DFT results

Q: What does GFN1-xTB (tight binding) give for tetragonal Ag5FBr4 (I4/mmm)?
A: The elastic tensor component C11 is 66.83 GPa, the elastic tensor component C12 is 46.03 GPa, the elastic tensor component C13 is 38.08 GPa, the elastic tensor component C33 is 74.63 GPa and the elastic tensor component C44 is -8.95 GPa.

Task: estimate the PET-OMat-S (machine-learned potential) result for rhombohedral Co3PtSi4 (R3).
Answer: isotropic shear modulus μ (Hill approximation) 75.09 GPa, Young's modulus (Voigt–Reuss–Hill average) 200.8 GPa, elastic tensor component C11 306.3 GPa, elastic tensor component C12 154.4 GPa, elastic tensor component C13 146.4 GPa and elastic tensor component C33 348.2 GPa

Task: estimate the SevenNet-0 (machine-learned potential) result for tetragonal Cu2HgO4 (I41/amd).
Answer: elastic tensor component C44 17.45 GPa, ν (Hill average) 0.360, longitudinal wave speed cL in a polycrystal 3.083 km/s, transverse wave speed cT in a polycrystalline solid 1.443 km/s and ΘD (elastic) 207.4 K

Task: estimate the AM05 result for monoclinic PtCoNi2Si8 (Cm).
Answer: calculated electronic band gap 0.00 eV

Q: What does TPSS give for kappa-AlCo3C (Pm-3m)?
A: The calculated electronic band gap is 0.00 eV.

Task: estimate the GGA-PBEsol result for tetragonal Sr2ZrOsO6 (P4/mmm).
Answer: ΔHf -2.56 eV/atom

Q: What does r²SCAN give for vacancy-ordered double perovskite caesium hafnium iodide?
A: The lowest zone-center optical phonon frequency (negative if imaginary) is 15.39 cm⁻¹, the relative permittivity εr (electronic contribution, averaged over directions) is 3.771, the n∞ (orientational average) is 1.942 and the birefringence n∥ − n⊥ relative to the optic axis is 0.000.

Task: estimate the r²SCAN result for hexagonal InAlO3 (P63/mmc) (+1% biaxial strain in the (10-10) plane) (remark: without LO-TO splitting).
Answer: highest optical phonon frequency at Γ 761 cm⁻¹

Task: estimate the optB88-vdW result for rhombohedral Zn5S3Se2 (R3m).
Answer: cell volume per atom 21.8 Å³/atom

Q: What does PBE+D3(BJ) give for trigonal In3GaSe2S2 (P3m1) (remark: without LO-TO splitting)?
A: The highest optical phonon frequency at Γ is 290 cm⁻¹.

Q: What does HSE give for orthorhombic ZrSiO4 (zirconium orthosilicate) (Cmmm)?
A: The calculated smallest direct gap is 2.808 eV.

Task: estimate the GFN1-xTB (tight binding) result for tetragonal InGaN2 (P-4m2) (+3.6% shear strain between [110] and [001]).
Answer: lowest zone-center optical phonon frequency (negative if imaginary) 103.0 cm⁻¹

Q: What does GGA-PBEsol give for monoclinic Na4SiCS6 (C2) (remark: doubtful)?
A: The b-axis lattice constant is 6.512 Å.

Task: estimate the r²SCAN result for tetragonal CaLiBi (P4/nmm) (remark: without LO-TO splitting).
Answer: highest optical phonon frequency at Γ 355 cm⁻¹

Task: estimate the LDA result for VMo3Te2S6 (Pm) (+1.6% uniaxial strain along [100]).
Answer: cell volume per atom 18.8 Å³/atom

As measured, unstrained BaTiO3 (tetragonal, P4mm) has a smallest direct gap of 3.05 eV (single crystal, 298 K, from k^2 extrapolation, optical absorption edge).
Task: estimate the GGA-PBEsol result for tetragonal barium titanium oxide (P4mm) (on the lattice of PbTiO3).
Answer: calculated smallest direct gap 2.436 eV

Q: What does EAM (force field) give for trigonal CoAg2Cu5 (P3m1)?
A: The B0 is 122 GPa.

Task: estimate the vdW-DF-C09 result for hexagonal LuFe6Ge3Si3 (P-6m2) (+2.4% uniaxial strain along [0001], other dimensions held).
Answer: electronic density of states near the Fermi level (within about 0.4 eV) 0.801 states/eV per atom, degree of spin polarisation around EF -39.64 % and largest single-site spin moment (m_max) 1.351 Bohr magnetons

Q: What does GGA-PBE give for tetragonal InGaAl2Sb4 (P-4m2)?
A: The ΘD (elastic) is 245.1 K.

Q: What does LDA give for Cu3Au-type Pt3In (+0.8% biaxial strain in the (111) plane)?
A: The total DOS at the Fermi energy is 0.794 states/eV per atom, the mean magnitude of the group velocity on the Fermi surface is 3.891 10⁵ m/s, the E_strain is 2.305 meV per atom and the average of the two in-plane principal stresses (tension taken as positive) is 2.885 GPa.

Task: estimate the GGA-PBEsol result for tetragonal WCu (P4/nmm) (-0.8% biaxial strain in the (100) plane).
Answer: cell volume per atom 13.8 Å³/atom

In experiments on unstrained HfSiO4 (amorphous), the band gap is 6.0 eV.
Q: What does GW (G₀W₀@PBE) give for orthorhombic HfSiO4 (hafnium orthosilicate) (Cmmm) (+2.4% biaxial strain in the (001) plane, other dimensions held)?
A: The calculated electronic band gap is 3.48 eV.

Q: What does PBE+U give for spinel MnIn2O4?
A: The net magnetic moment μ is 0.00 Bohr magnetons per atom.

Task: estimate the GGA-PBEsol result for trigonal ScAl4GaN6 (P3m1).
Answer: cell volume per atom 11.2 Å³/atom